r2SCAN run on Bi(IO3)2Cl (space group P-3, no. 147) finished: electron DOS mass = 1.52 m_e, m*_e along the lightest axis = 0.86 m_e, maximum directional electron effective mass = 0.91 m_e, energy of the next band above the CBM at the same k-point, relative to the CBM = 0.00 eV, DOS effective mass m_d* for holes = 7.96 m_e, lowest hole effective mass in any crystal direction = 5.78 m_e
r²SCAN+rVV10 run on CsTlSnCl6 (space group F-43m) finished: electron DOS mass = 0.50 m_e, m*_e along the lightest axis = 0.51 m_e, maximum directional electron effective mass = 0.51 m_e, energy of the next band above the CBM at the same k-point, relative to the CBM = 3.99 eV, DOS effective mass m_d* for holes = 9.18 m_e, lowest hole effective mass in any crystal direction = 2.08 m_e
r²SCAN+rVV10 run on InGa(BO3)2 (space group R-3) finished: electron DOS mass = 0.51 m_e, m*_e along the lightest axis = 0.43 m_e, maximum directional electron effective mass = 0.77 m_e, energy of the next band above the CBM at the same k-point, relative to the CBM = 2.96 eV, DOS effective mass m_d* for holes = 12.23 m_e, lowest hole effective mass in any crystal direction = 1.54 m_e
r2SCAN run on ZnWO4 (space group I-4) finished: electron DOS mass = 2.75 m_e, m*_e along the lightest axis = 2.66 m_e, maximum directional electron effective mass = 3.39 m_e, energy of the next band above the CBM at the same k-point, relative to the CBM = 0.23 eV, DOS effective mass m_d* for holes = 28.27 m_e, lowest hole effective mass in any crystal direction = 12.51 m_e